{"formula": "TiN(100) (clean surface)", "case": "reaction Mo(MeCp)(CO)2(NO) → Mo(MeCp)(CO)(NO)* + CO* (Mo(MeCp)(CO)2(NO) = dicarbonyl(methylcyclopentadienyl)(nitrosyl)molybdenum), in-plane cell area 1.16 nm²", "xc": "r2SCAN+rVV10", "remark": "not checked against measurements", "reaction energy from the separated reactants to the adsorbed products [eV]": -1.93}
{"formula": "step from cyclo[C(CHCH2)CHCHCHCHCH]* and O* (initial state) to cyclo[C(CHCH)CHCHCHCHCH]* and OH* (final state) on the Mo(321) facet", "xc": "r2SCAN+rVV10//rev-vdW-DF2", "remark": "not checked against measurements", "reaction energy for separately adsorbed reactants and products [eV]": 0.54}
{"formula": "IrCl(ads) → Ir(ads) + Cl(ads) on Si-covered Ir(111) (16.5 Si atoms/nm²)", "case": "slab cell with a surface area of 1.03 nm²", "xc": "rev-vdW-DF2", "remark": "this method puts whole depositions too far uphill; the surface itself rearranges; the layer rearranges into a lower form than its reference; an adsorbed state may be short-lived; the layer has a lower arrangement that the search missed; the layer is metastable", "reaction energy for separately adsorbed reactants and products [eV]": -0.56}
{"formula": "amorphous Si3N4 with 4.3 NH2 and 4.3 NH per nm²", "case": "reaction N-H* + AlCl3 → N-AlCl2* + HCl, 1.16 nm² cell", "xc": "HSE06-D3(BJ)//r2SCAN+rVV10", "remark": "not checked against measurements; its edge-sharing tetrahedra may be unusually reactive; one patch of a glass that a learned potential made; the slab has a lower form", "reaction energy including product desorption, relative to the separated reactants [eV]": -1.18}
{"formula": "dissociation step *HCOOH → *HCO + *OH on the (0001) facet of Co", "xc": "r2SCAN+rVV10//rev-vdW-DF2", "remark": "not checked against measurements", "reaction energy for separately adsorbed reactants and products [eV]": -0.60}
{"formula": "SiF3CH3* dissociation to SiF2CH3* + F* over F-precovered (14.5 nm⁻²), Si-terminated tetragonal MoSi2(112)", "case": "slab cell with a surface area of 1.24 nm²", "xc": "RPBE//rev-vdW-DF2", "remark": "not checked against measurements; the surface itself rearranges; the layer rearranges into a lower form than its reference; an adsorbed state may be short-lived; the layer rearranges into a higher form than its reference, and a lower one may exist; the layer has a lower arrangement that the search missed; may include a further rebuilding of the surface", "reaction energy for separately adsorbed reactants and products [eV]": 2.09}
{"formula": "amorphous HfO2 with 6.7 OH per nm²", "case": "reaction O-[C3H9Si]* + Hf(OtBu)4 → O-Hf(OtBu)3* + [C3H9Si]OtBu (Hf(OtBu)4 = tetrakis(tert-butoxo)hafnium) at a full inhibitor layer of (dimethylamino)trimethylsilane (bound by SiMe3(NMe2) + H* → SiC3H9* + C2H7N; 2.5 per nm²), less one molecule per cell,, 1.19 nm² cell", "xc": "ωB97M-V//r2SCAN+rVV10", "remark": "not checked against measurements; one patch of a glass that a learned potential made", "reaction energy from the separated reactants to the adsorbed products [eV]": -0.97}
{"formula": "the reaction CH3C(CH2)CH3* → CH3C(CH2)CH2* + H* on Cu(111)", "xc": "optB88-vdW//rev-vdW-DF2", "remark": "not checked against measurements", "reaction energy for separately adsorbed reactants and products [eV]": 0.54}
{"formula": "bare GaAs(001)-c(4×4) (β structure)", "case": "reaction PH2C(CH3)3(g) → PHC(CH3)3* + H* (dissociative adsorption) at the two atoms of one dimer (bare As and bare As), for the centre dimer of a block in a cell of 1.28 nm²", "xc": "RPBE//r2SCAN+rVV10", "remark": "not checked against measurements; other bonds change too", "energy of the product relative to the separated reactants [eV]": 1.62}
{"formula": "bare W(110)", "case": "reaction Ru(tmm)(CO)3 → C7H5O3Ru* + H* (by C-H scission; Ru(tmm)(CO)3 = tricarbonyl(trimethylenemethane)ruthenium) at a full inhibitor layer of butanal (bound by butanal → C4H7O* + ½ H2; 4.0 per nm²), 1.48 nm² cell", "xc": "r2SCAN+rVV10", "remark": "not checked against measurements; the inhibitors move aside, over an unknown barrier", "reaction energy from the separated reactants to the adsorbed products [eV]": 1.03}
{"formula": "amorphous SiO2 with 4.1 OH per nm²", "case": "reaction O-H* + Hf(MeCp)2Me(OMe) → O-Hf(MeCp)2(OMe)* + CH4 (Hf(MeCp)2Me(OMe) = methoxo(methyl)bis(methylcyclopentadienyl)hafnium) at a full inhibitor layer of trimethoxy(propyl)silane (bound by Si(nPr)(OMe)3 + H* → SiC5H13O2* + CH4O; 2.8 per nm²), less one molecule per cell,, 1.45 nm² cell", "xc": "ωB97M-V//r2SCAN+rVV10", "remark": "not checked against measurements; one patch of a glass that a learned potential made; the separated products may be too high; the slab has a lower form", "reaction energy including product desorption, relative to the separated reactants [eV]": -1.98}
{"formula": "surface step CH3N(CH2)CH2CN(CH3)CH3* + O* → CH3N(CH)CH2CN(CH3)CH3* + OH* on the (111) face of nickel", "xc": "rev-vdW-DF2", "remark": "not checked against measurements", "reaction energy for separately adsorbed reactants and products [eV]": 0.27}